## In4NaPd (Pmma, orthorhombic)
PBEsol, Reuss's bound at 300 K results
bulk modulus in the Reuss approximation at 300 K calculated with the PBEsol functional: 44.1 GPa

## BaBiRa (P4/nmm, tetragonal)
r²SCAN+rVV10 results
calculated direct band gap: 0.60 eV

## antifluorite Be2C
DFT-PBEsol results
full-QHA αV/3 at 300 K (PBEsol): 7.2 10⁻⁶/K
PBEsol thermal expansion mode cancellation ratio −α_neg/α_pos at 300 K: 0.0 %
lab value: linear thermal expansion coefficient 10.5 10⁻⁶/K (293 to 873 K)

## Li(NH3)I (Cmc21)
hybrid DFT (HSE06) results
calculated direct band gap: 5.20 eV

## Ga4S4Si (Pa-3, cubic)
hybrid DFT (HSE06) results
calculated energy band gap: 3.07 eV

## Tl4V2O7 (R-3m)
r²SCAN+rVV10 results
formation energy: -1.84 eV atom⁻¹

## Hf3O4Zr9 (R32, rhombohedral)
r²SCAN+rVV10 results
charge-current spin polarization Pj (majority spin positive): 0.0 %
root-mean-square Fermi speed ⟨v_F²⟩^(1/2): 2.42 10⁵ m/s
lowest plasma frequency ωp along any direction: 1.36 eV
resistivity × mean free path (ρλ): 45.4 10⁻¹⁶ Ω m²
product of bulk resistivity and mean free path along the most favourable axis: 29.1 10⁻¹⁶ Ω m²
product of bulk resistivity and mean free path along the least favourable axis: 63.1 10⁻¹⁶ Ω m²

## GePdS (P213, cubic)
derived from perturbation theory for the dielectric response (r²SCAN) results
largest principal refractive index: 5.01
average Born effective charge of Pd: -2.00 e

## NaO2Ta (P63/mmc, hexagonal)
DFT (r2SCAN) results
conduction-band effective mass: 1.28 mₑ

## STe3 (P3121, trigonal)
DFT (r2SCAN) results
net magnetization: 0.00 μB per atom

## KIO3 (Cm)
r²SCAN, of the electrons alone, at long wavelengths results
refr. index: 1.807
birefringence magnitude: 0.131
lab value: KIO3 (P1): refractive index 1.6959 (at 589 nm, least principal value)

## KTlGe (P42/mmc)
r²SCAN+rVV10 results
formation energy: 0.12 eV atom⁻¹

## AgLuMgS3 (R3m, rhombohedral), gap: HSE06, wavelength: 589, thickness: 500
PBEsol with independent particles and HSE06's gap, where absorption reaches 1 per μm results
remark: by direct transitions alone, 0.90 eV above the indirect gap
photon energy at α = 1 × 10⁴ cm⁻¹: 2.87 eV

## BiSF (Pnma)
hybrid DFT (HSE06) results
calculated direct band gap: 2.05 eV

## RaSCl6 (R-3m)
r²SCAN+rVV10 results
formation energy: -1.25 eV atom⁻¹

## Sn(NH2)F (P21/m)
HSE06+D3 results
formation energy: -0.89 eV atom⁻¹

## NaSnSb (P63mc), temperature: 300
PET-OMAD, anharmonic (SCPH) (on a structure that the potential relaxed and DFT didn't) results
lowest static phonon frequency in the supercell at 300 K (SCPH, machine-learned potential): 18 1/cm
static-limit frequency of the lowest-lying mode that doubles the unit cell, from SCPH at 300 K with a machine-learned force field: 18 1/cm
SCPH anharmonicity score at 300 K computed with a machine-learned interatomic potential: 0.27
vibrational free energy F_vib at T = 300 K (SCPH, ML potential): -63.7 meV/atom
dynamical stabilization temperature (SCPH, machine-learned potential): 0.0 K

## GaO6Pb2Ta (R3, rhombohedral)
DFT (r2SCAN) results
conduction-band effective mass: 0.35 mₑ

## BiIO2Sr (I4mm, tetragonal)
hybrid DFT (HSE06) results
formation energy: -1.81 eV atom⁻¹

## CPbTb2 (P63/mmc, hexagonal)
DFT-PBEsol results
full-QHA αV/3 at 300 K (PBEsol): 9.5 10⁻⁶/K
fraction of the positive contribution to thermal expansion canceled by modes with negative Grüneisen parameters at 300 K (PBEsol): 0.0 %

## Be3Nb2 (Fdd2, orthorhombic)
DFT (r2SCAN) results
volume: 12.2 A^3/atom

## BaNi2P2Pa (P-3m1, trigonal)
DFT (r2SCAN) results
calculated energy band gap: 0.00 eV

## O12S3Y2 (Pbcn, orthorhombic)
DFT (r2SCAN) results
mass density: 2.80 g/cm³
ΔE vs. competing phases: -107 meV/atom
E_coh: 5.33 eV atom⁻¹
lab value: O12S3Y2 (phase not stated): density 2.61 g/cm³

## KBeB3N4 (Pmm2), temperature: 300
Boltzmann equation in PET-MAD, on a structure that the potential relaxed and DFT didn't results
relative weight of the Wigner coherence term in κ_lat at 300 K (BTE with an ML interatomic potential): 1 %
MLIP-BTE ratio of four-phonon to total scattering for heat-conducting modes at T = 300 K: 9 %
MFP below which phonons contribute 50% of κ_lat at 300 K (ML potential, BTE): 23.0 nm

## BeCoNiSi2 (P3m1, trigonal)
DFT (r2SCAN) results
formation energy: -0.46 eV atom⁻¹

## ClH (P213, cubic)
r²SCAN+D4 results
net magnetization: 0.00 μB per atom

## Na2PbSn (R3m, rhombohedral)
r²SCAN+rVV10 results
net magnetization: 0.00 μB per atom

## BaNaSe (P4/nmm, tetragonal)
DFT (r2SCAN) results
formation energy: -1.54 eV atom⁻¹

## Cu2LiSb2Sc (P-4m2, tetragonal)
hybrid DFT (HSE06) results
mass density: 6.07 g/cm³

## BeGeN2 (Cmmm)
a calculation of effective masses (r²SCAN on HSE06's structure, without spin-orbit coupling) results
hole effective mass in the lightest direction: 0.39 mₑ
hole effective mass in the heaviest direction: 2.59 mₑ
vertical energy spacing from the valence band edge to the next band below: 0.49 eV
closest approach in energy of the next band to the lowest conduction band in the vicinity of the CBM: 1.54 eV
minimum VB1–VB2 splitting over states near the VBM: 0.41 eV

## O6PdRa2Zr (R-3m, rhombohedral)
DFT (r2SCAN) results
net magnetization: 0.00 μB per atom

## Tl3AlF6 (I4/mmm)
hybrid DFT (HSE06) results
remark: without LO-TO splitting
ω_max(Γ): 577 1/cm